First-principles data

compound  case  method  remark  result
interstitial In near the interface of a-SiO$_{2}$ on a-InGaZnO$_{4}$ (interface model 2)  3.7 Å from interface 2 in a-SiO$_{2}$, bonded to 4 O for q = +3 and to 1 O for q = +1  DFT-HSE06  one site in one model; a metastable level; includes a wider rearrangement of the stack; not converged with the cell's size; this method missed its lab check  thermodynamic charge-state transition energy (+2/+1) measured from the valence band top of amorphous InGaZnO$_{4}$ 2.04 eV; (+2/+1) charge transition level below the CBM of amorphous InGaZnO$_{4}$ 0.58 eV; thermodynamic charge-state transition energy (+2/+1) measured from the valence band top of amorphous SiO$_{2}$ 2.97 eV; (+2/+1) charge transition level below the CBM of amorphous SiO$_{2}$ 4.50 eV
oxygen interstitial close to the amorphous Al$_{2}$O$_{3}$/amorphous InGaZnO$_{4}$ interface  depth of 4.4 Å in amorphous InGaZnO$_{4}$ from interface 1, 2 O neighbor(s) in charge state +2, 2 Ga and 1 Zn neighbor(s) in charge state -2  HISS  one site in one model; includes a wider rearrangement of the stack; the defect moves or rebonds away from this site; not converged with the cell's size; the same calculation in HSE06 missed its lab check  thermodynamic charge-state transition energy (0/-2) measured from the valence band top of amorphous InGaZnO$_{4}$ 2.17 eV
O vacancy with 2 Al substituting for 2 neighboring Hf near the a-HfO$_{2}$/a-InGaZnO$_{4}$ interface  5.7 Å deep in a-HfO$_{2}$, measured from interface 1  HISS  one site in one model; a metastable level in HSE06; the defect moves or rebonds away from this site; includes a wider rearrangement of the stack; the same calculation in HSE06 missed its lab check  thermodynamic charge-state transition energy (+2/+1) measured from the valence band top of amorphous InGaZnO$_{4}$ 2.84 eV